Calculated properties

| Compound | Space group | Theory | net magnetization [μ_B/atom] |
|---|---|---|---|
| Cu2S4SnZn | No. 7 | r²SCAN+rVV10 | 0.0 |